Crystal; Space group; System; Method; Result
Pd5Au; P4/mmm; -; MS0; computed energy gap 0.00 eV
PbHg2STe2; Imm2; on the lattice of PbCd2STe2; DFT (PBEsol); direction-averaged hole mass m_h (harmonic mean) 0.651 m_e